O_ad on free-standing ML 2H-WS2 at 4% tensile biaxial strain was studied in rev-vdW-DF2 (remark: not checked against measurements), where its binding energy of the free neutral atom to the sheet (positive if bound) equals 3.61 eV.
Within rev-vdW-DF2, Na adatom on free-standing monolayer 2H-WSe2 (remark: depends on the cell's size; not checked against measurements) is found to have a binding energy of the free neutral atom to the sheet (positive if bound) of 0.75 eV.
Mo adsorbed on free-standing single-layer h-BN was studied in r²SCAN+rVV10 (remark: not checked against measurements), where its binding energy of the free neutral atom to the sheet (positive if bound) equals 0.25 eV.
Within rev-vdW-DF2, C adatom on free-standing monolayer InSe (remark: the same atoms are lower as another defect; not checked against measurements) is found to have a binding energy of the free neutral atom to the sheet (positive if bound) of 2.64 eV.
Within rev-vdW-DF2, an adatom of W on free-standing monolayer 2H-MoSe2 (remark: the same atoms are lower as another defect; not checked against measurements) is found to have a binding energy of the free neutral atom to the sheet (positive if bound) of 3.11 eV.
Within rev-vdW-DF2, Se adatom on free-standing monolayer 2H-MoTe2 (remark: not checked against measurements) is found to have a binding energy of the free neutral atom to the sheet (positive if bound) of 1.85 eV.